First-principles data

Al1 Bi2 O6 Sc1 (P4/mmm, tetragonal) by vdW-DF-cx → calculated E_g 0.94 eV
Cd4 S1 Se5 Zn2 (P3m1, trigonal), -1% biaxial strain parallel to (0001) by r²SCAN → conduction-band effective mass 0.11 mₑ